First-principles data

| formula | symmetry | functional | elastic stiffness c33 [GPa] | elastic stiffness c44 [GPa] | Poisson's ratio (Voigt–Reuss–Hill average) | aggregate compressional wave velocity VP [km/s] | vt (polycrystal) [km/s] | θD^el [K] |
|---|---|---|---|---|---|---|---|---|
| CaCu3Si2 | P6/mmm | PBEsol | 250.4 | 55.62 | 0.275 | 5.769 | 3.215 | 433.9 |